Formula & Theory & E − E_initial [eV] \\
\hline
Si: silicon with 2 N, 1 Si and 1 H added, in charge state +1, structure db4aa7 & PBEsol & -1.28 \\